First-principles data

| compound | case | theory | remark | result |
|---|---|---|---|---|
| H-passivated Si(001)-(2×1) | reaction Si2H6(g) + H* → Si2H5* + H2(g) (exchange with a surface group; the molecule's Si atom gives one of its own H atoms to the leaving group, and takes the surface's) at a surface Si atom, in-plane supercell area 2.36 nm² | transition-state theory on rev-vdW-DF2//r2SCAN+rVV10 | not checked against measurements | log10 of the rate of crossing the barrier in s⁻¹ (from the gas at 1 Torr, per free site, 400 °C) -9.5; log10 of the rate of crossing the barrier in s⁻¹ (from the gas at 1 Torr, per free site, 600 °C) -6.4; log10 of the rate of crossing the barrier in s⁻¹ (from the gas at 1 Torr, per free site, 800 °C) -4.5; log10 of the rate of crossing the barrier in s⁻¹ (from the gas at 1 Torr, per free site, 1000 °C) -3.1; log10 of the rate constant of crossing the barrier in s⁻¹ (from the adsorbed state, 400 °C) -1.2; log10 of the rate constant of crossing the barrier in s⁻¹ (from the adsorbed state, 600 °C) 2.3 |
| (101) surface of α-cristobalite SiO2 with a single-silanol density of 4.9 nm⁻² | etch step (*O)3Si(NH2) + HF(g) → (*O)3SiF + NH3(g) (HF replacing NH2), A_cell = 1.63 nm² | transition-state theory on HSE06-D3(BJ)//r2SCAN+rVV10 | r2SCAN+rVV10 missed its lab check on barriers | log10 of the rate of crossing the barrier in s⁻¹ (from the gas at 1 Torr, per free site, 250 °C) -1.2; log10 of the rate of crossing the barrier in s⁻¹ (from the gas at 1 Torr, per free site, 600 °C) 0.2; log10 of the rate constant of crossing the barrier in s⁻¹ (from the adsorbed state, 25 °C) -6.3; log10 of the rate constant of crossing the barrier in s⁻¹ (from the adsorbed state, 250 °C) 1.9; log10 of the rate constant of crossing the barrier in s⁻¹ (from the adsorbed state, 600 °C) 6.3 |
| otherwise H-passivated Si(001)-2×1 surface | reaction SiHCl3(g) → SiHCl2* + Cl* (dissociative adsorption; SiHCl2 goes to the Ge atom and Cl to the Si atom) at the two atoms of one dimer (bare Si and bare Ge), in-plane supercell area 2.36 nm² | transition-state theory on ωB97M-V//r2SCAN+rVV10 | r2SCAN+rVV10 missed its lab check on barriers | log10 of the rate of crossing the barrier in s⁻¹ (from the gas at 1 Torr, per free site, 400 °C) 2.3; log10 of the rate of crossing the barrier in s⁻¹ (from the gas at 1 Torr, per free site, 600 °C) 2.0; log10 of the rate of crossing the barrier in s⁻¹ (from the gas at 1 Torr, per free site, 800 °C) 2.0; log10 of the rate of crossing the barrier in s⁻¹ (from the gas at 1 Torr, per free site, 1000 °C) 1.9; log10 of the rate constant of crossing the barrier in s⁻¹ (from the adsorbed state, 400 °C) 9.6; log10 of the rate constant of crossing the barrier in s⁻¹ (from the adsorbed state, 600 °C) 10.1 |
| β-Si3N4(0001) passivated by 6.0 NH2 and 6.0 NH per nm² | etch step (*N)2(*NH)Si(NH2) + SF4(g) → (*N)2(*NH)SiF + SF3(NH2)(g) (SF4 replacing NH2), 1.50 nm² slab cell | transition-state theory on ωB97M-V//r2SCAN+rVV10 | r2SCAN+rVV10 missed its lab check on barriers | log10 of the rate of crossing the barrier in s⁻¹ (from the gas at 1 Torr, per free site, 25 °C) -17.3; log10 of the rate of crossing the barrier in s⁻¹ (from the gas at 1 Torr, per free site, 250 °C) -10.0; log10 of the rate of crossing the barrier in s⁻¹ (from the gas at 1 Torr, per free site, 600 °C) -5.9; log10 of the rate constant of crossing the barrier in s⁻¹ (from the adsorbed state, 25 °C) -12.4; log10 of the rate constant of crossing the barrier in s⁻¹ (from the adsorbed state, 250 °C) -2.2; log10 of the rate constant of crossing the barrier in s⁻¹ (from the adsorbed state, 600 °C) 3.2 |
| Ge(100)-(2×1) with each dimer carrying OH on one atom and H on the other, OH always on the same side of the row | reaction O-H* + GaMe3 → O-GaMe2* + CH4 (first ligand exchange), in-plane supercell area 1.28 nm² | transition-state theory on rev-vdW-DF2//r2SCAN+rVV10 | r2SCAN+rVV10 missed its lab check on barriers | log10 of the rate of crossing the barrier in s⁻¹ (from the gas at 1 Torr, per free site, 100 °C) -0.2; log10 of the rate of crossing the barrier in s⁻¹ (from the gas at 1 Torr, per free site, 200 °C) -0.2; log10 of the rate of crossing the barrier in s⁻¹ (from the gas at 1 Torr, per free site, 300 °C) -0.2; log10 of the rate of crossing the barrier in s⁻¹ (from the gas at 1 Torr, per free site, 400 °C) -0.1; log10 of the rate constant of crossing the barrier in s⁻¹ (from the adsorbed state, 100 °C) 1.8; log10 of the rate constant of crossing the barrier in s⁻¹ (from the adsorbed state, 200 °C) 4.1 |